Computed values

Q: What does r2SCAN+rVV10 give for a neutral O interstitial in Co5Se8 in I-4m2 (26-atom cell)?
A: The DOS within ~0.4 eV of EF is 0.586 states/eV per atom.

Task: estimate the HSE06 hybrid DFT result for cadmium on the tin site (Cd(Sn)) in zinc tin antimonide ZnSnSb2 in I-42d (1 in 8) (remark: doubtful: it includes the strain energy of another functional's geometry).
Answer: energy of substitution 0.9 eV

Task: estimate the WC result for the (001) surface of InGaS2 in C2/c (11.9 Å film).
Answer: CBM depth below vacuum 3.9 eV

Task: estimate the HSE06 hybrid DFT result for cobalt on the palladium site (Co(Pd)) (next to 2 Au and 10 Pd) in Pd-Au compound Pd7Au in Fm-3m (14.3% Co).
Answer: DOS within ~0.4 eV of EF 0.514 states/eV per atom and maximum local spin moment 2.625 μB